Ti3TaIr12 (P4/mmm) by DFT-r2SCAN → reflection dip wavelength λ_dip 740 nm, reflectivity at the bottom of the spectral dip 47 %
BiMgTeO6 (P-31c) by DFT-r2SCAN → reflection dip wavelength λ_dip 390 nm, reflectivity at the bottom of the spectral dip 7 %
MgPdCuIn (F-43m) by DFT-r2SCAN → reflection dip wavelength λ_dip 550 nm, reflectivity at the bottom of the spectral dip 23 %
Sr2PdCu4Sb3 (P-4m2) by DFT-r2SCAN → reflection dip wavelength λ_dip 480 nm, reflectivity at the bottom of the spectral dip 40 %